{"compound": "ordered Hf0.5Zr0.5O2", "space_group": "Pc, monoclinic", "system": "yttrium–vacancy defect pair (Y_{Hf}–V_{O}), polar orthorhombic phase, Hf and Zr in alternate (001) planes, charge 0, spin 1/2, on the O site with 2 Hf and 1 Zr at a mean 2.11 Å, about C1 symmetry, nucleus: Hf with 6 O at 2.02 to 2.22 Å, 3.6 Å from the atom with the most spin", "method": "PBEsol on HSE06 geometries", "N↑ − N↓ in the atom's Voronoi cell [electrons]": 0.141}
{"compound": "the reaction MoO2(acac)2(g) + H2(g) → Mo(s) + 6 CO(g) + 4 CH4(g)", "system": "acac: acetylacetonate", "method": "optB88-vdW//rev-vdW-DF2", "remark": "this method missed its lab check, putting depositions too far uphill", "electronic energy of reaction [eV]": 6.16, "ΔG at 200 °C with each gas at 1 bar [eV]": -0.22, "ΔG at 300 °C with each gas at 1 bar [eV]": -1.44, "ΔG at 400 °C with each gas at 1 bar [eV]": -2.64}
{"compound": "ferroelectric orthorhombic hafnium(IV) oxide", "system": "fluorine–magnesium defect pair (F_{O}–Mg_{Hf}), charge 0, spin 1/2, on the O site with 3 Hf at a mean 2.10 Å, about C1 symmetry, nucleus: O with 3 Hf at 2.05 to 2.14 Å, 2.76 Å from the atom with the most spin", "method": "DFT-HSE06", "remark": "this charge is never the stable one; the electron may be partly the host's own", "smallest-magnitude principal value of the ¹⁷O hyperfine tensor [MHz]": -1.23, "principal component of A(¹⁷O) with the second-largest magnitude [MHz]": -1.33, "principal component of A(¹⁷O) with the largest absolute value [MHz]": -14.1, "core-polarisation term of the isotropic ¹⁷O HFCC [MHz]": 3.31}
{"compound": "SiO2 on Si(110)", "system": "Si dangling bond (backed by three Si, a centre of the Pb family) with N in place of the Si near the interface, 0.8 Å into the Si from interface 2", "method": "DFT-HSE06", "remark": "one site in one model; shallow levels aren't counted", "stable defect charge state q from VBM to CBM of Si [e]": 0.00}